a-InGaZnO (In:Ga:Zn = 1:3:2), Ga atom (bonded to 4 O; 3.66 Å from the defect) at an O vacancy holding two H (charge +2; as one H on metal and a hydroxyl; the missing O was bonded to 2 Ga and 1 Zn; nearest metals Ga at 1.9 Å, Ga at 2.0 Å, Zn at 2.9 Å, Ga at 3.3 Å and Ga at 3.3 Å) by r²SCAN (remark: not checked against measurements; a learned potential made the glass; without the cell's charged background, about 0.2 eV higher per unit of positive charge; with the core hole its sign may differ) -> Ga 1s BE shift (initial state only) vs. mean Ga BE of the defect-free film 0.39 eV, defect-induced initial-state shift in the Ga 1s binding energy of the same atom 0.16 eV
Ru(acac)3* → Ru(acac)2* + acac* on Ru(0001), acac: acetylacetonate by optB88-vdW//rev-vdW-DF2 (remark: the same calculation in rev-vdW-DF2 missed its lab check; DFT didn't follow the whole path) -> Ea,app (from the gas-phase reactant) -2.86 eV
low-density a-InGaZnO4 model with ρ = 4.75 g·cm⁻³, In atom (bonded to 5 O and 1 H; to 5 O without the defect; 1.90 Å from the defect) at interstitial H (charge -1; as H on metal; nearest metals Zn at 1.7 Å, In at 1.9 Å, In at 3.4 Å, Zn at 3.5 Å and Ga at 3.5 Å) by LAK on r2SCAN geometries (remark: such values missed their lab check, which had only other elements; a learned potential made the glass; usually not the lowest form at this charge; includes a lasting rearrangement of the glass) -> ¹¹⁵In quadrupolar coupling constant C_Q 310 MHz
reactant-complex minimum on the gas-phase potential energy surface for Si(OCH3)3(CH2CH2CH3) + B(OH)(OSiH3)2 → Si(OCH3)2(CH2CH2CH3)(OB(OSiH3)2) + CH3OH, singlet; second reactant: a molecular model of boron's hydroxyl; surface modeled: silica by PW6B95-D3(BJ)//ωB97X-D3(BJ) (remark: not checked against measurements) -> enthalpy at 298 K with respect to the infinitely separated reactants -33.6 kJ mol⁻¹
OH-terminated 4H-SiC(0001) (one OH per surface Si atom), surface C atom (bonded to 4 Si; 2.3 Å below the surface's top heavy atom; one of 12 alike) by r2SCAN ΔSCF on r2SCAN+rVV10 geometries (remark: an idealized termination) -> vacuum-referenced C 1s core-level binding energy calibrated against one experimental peak 287.61 eV, carbon 1s core-electron binding energy shift (ΔCEBE) from the same level in the substrate -0.05 eV, C 1s initial-state shift vs. the substrate line -0.25 eV, final-state (screening) contribution to the C 1s binding energy shift from the substrate line 0.20 eV
alpha-quartz silica (space group P3_221), nitrogen substituting for oxygen (N_O), charge 0, spin 1/2, about C1 symmetry, nucleus: Si with 3 O at 1.61 to 1.62 Å and 1 N at 1.70 Å, 1.7 Å from the atom with the most spin, mean of 2 alike by HSE -> net spin within the atom's Voronoi cell 0.009 electrons, s contribution to the site's PAW-sphere spin magnetisation -0.004 electrons, p-orbital spin population in the atom's PAW sphere -0.006 electrons, d-orbital spin population in the atom's PAW sphere 0.007 electrons
an extra Al atom in amorphous SiO2 of ordinary density, built by bond switching, charge +3, Fermi level at mid-gap, mean over cells' lowest sites by HSE06 on r2SCAN geometries (remark: not checked against measurements; the glass is a bond-switching model) -> dissolution energy with respect to a free Al atom -0.07 eV
the gas-phase dissociative ionization e⁻ + CNMe → CH2NC⁺ + H + 2 e⁻, parent molecule: methyl isocyanide by B2GP-PLYP-D3(BJ)//ωB97X-D3(BJ) (remark: this method's mean absolute error is over its lab check's limit) -> minimum energy thermochemically required for the reaction at 0 K 13.38 eV
baddeleyite-type hafnium oxide, carbon substituting for hafnium (C_Hf), relaxed off-site C, interstitial–vacancy-like configuration, defect charge -4 by GGA-PBEsol -> 2nd shortest C–Hf distance, counting neighbors of C and of its unrelaxed position 2.23 Å, C–Hf bond-stretching force constant k (2nd closest Hf among the neighbours of C and of its original site) 8.6 eV/Å², C–O distance for the 3rd nearest O atom among the neighbors of C and of its initial site 2.92 Å, radial force constant for the 3rd shortest C–O contact (counting O atoms neighbouring C or its unrelaxed site) 1.7 eV/Å², carbon–oxygen separation for the 4th closest O in the combined coordination environment of C and its unrelaxed site 3.16 Å, C–O bond-stretching force constant (4th closest O atom among the neighbours of C and of its original site) -0.6 eV/Å²
clean (110) surface of molybdenum, reaction Mo(NtBu)2(NMe2)2 → Mo(NtBu)2(NMe2)* + NMe2* (Mo(NtBu)2(NMe2)2 = bis(tert-butylimido)bis(dimethylamido)molybdenum) at a full inhibitor layer of 3-hexyne (bound by hexyne → C6H9* + ½ H2; 3.3 per nm²), A = 1.54 nm², P = 10 Pa by transition-state theory on rev-vdW-DF2//r2SCAN+rVV10 (remark: not checked against measurements; from a constrained structure, not a true saddle; with estimated vibrations) -> log10 of the reactive uptake coefficient at 250 °C -43.0
cherepanovite (rhodium monoarsenide), relaxed using the r2SCAN functional, b the shortest axis and c the longest by HSE06 + Boltzmann transport with a constant mean free path (remark: not checked against measurements) -> [ρ(B) − ρ(0)]/ρ(0) (orbital, B ⊥ J, mean of three axes, Bλ = 100 T nm) 1.6 %, [ρ(B) − ρ(0)]/ρ(0) (orbital, B ⊥ J, mean of three axes, Bλ = 1000 T nm) 48 %, relative resistivity change from orbital motion in a longitudinal magnetic field, averaged over three axes at Bℓ = 100 T nm 0.73 %, relative resistivity change from orbital motion in a longitudinal magnetic field, averaged over three axes at Bℓ = 1000 T nm 17 %
a-InGaZnO (In:Ga:Zn = 1:2:1), O atom (bonded to 1 In, 1 Ga and 1 Zn; to 2 In, 1 Ga and 1 Zn without the defect; 2.92 Å from the defect) at an O vacancy holding one H (charge -1; as H on metal; the missing O was bonded to 1 In and 2 Ga; nearest metals In at 1.6 Å, Ga at 1.7 Å, Ga at 2.0 Å, Zn at 3.4 Å and In at 3.8 Å) by LAK on r2SCAN geometries (remark: such values missed their lab check; a learned potential made the glass; metals trap two of the electrons, and in HSE06 such forms are almost never as stable as charge +1) -> ¹⁷O quadrupolar coupling constant C_Q -3.65 MHz
pristine cobalt (0001) substrate, surface Co atom (bonded to H and 9 Co, and to 2 B of the adsorbate; level with the adsorbate-free surface's top heavy atom) beside reacted B2H6 (split into B2H5 (on Co) and H (on Co)), at a coverage of 1.19/nm² by r2SCAN on r2SCAN+rVV10 geometries (remark: other products may be lower) -> ground-state Bader charge of Co 0.05 e, q_Bader(Co) with the core hole (hole charge included) -0.05 e, local spin magnetic moment on Co in the ground state 1.43 μB, Co atomic spin moment (core-hole state) 0.24 μB
polar orthorhombic (Pca21) ZrO2 with Ba on 3.12% of the cation sites and compensating vacancies on 1.56% of the O sites, εxx = εyy = -1% referred to the polar phase's (111) plane, this phase's own lowest-energy orientation, one SQS realization, Zr31BaO63 by HSE06 on r2SCAN+rVV10 geometries (remark: not checked against measurements) -> computed band-gap energy (counting any defect levels) 5.28 eV
a-InGaZnO (In:Ga:Zn = 4:2:3), In atom (neighbours O at 2.11, 2.12, 2.19, 2.21, 2.25 and 2.44 Å; nearest metal Ga at 3.10 Å; 4.38 Å from the defect) at an O vacancy (charge +1; the missing O was bonded to 1 In, 1 Ga and 1 Zn; nearest metals Ga at 1.7 Å, In at 2.3 Å, Zn at 2.4 Å, In at 2.9 Å and Zn at 3.2 Å) by HSE06 on r2SCAN geometries (remark: a learned potential made the glass; it may ionize in a larger cell; this form is never the stable one in HSE06) -> atomic s spin population ρs in the PAW sphere 0.002 electrons, p-orbital spin population in the atom's PAW sphere 0.000 electrons, d-orbital spin population in the atom's PAW sphere 0.000 electrons
an O vacancy in amorphous In-Ga-Zn oxide (In:Ga:Zn = 2:1:2), 161-atom sample no. 6 by DD-PBE0 + transition-state theory with r2SCAN prefactors (remark: a learned potential made the glass; not checked against measurements; the highest saddle's energy is only estimated; corrected for the glass's own relaxation) -> lg(D / cm² s⁻¹) at 300 °C, Fermi level at EC, with trapping at charge 0 -16.4, lg(D / cm² s⁻¹) at 400 °C, Fermi level at EC, with trapping at charge 0 -14.3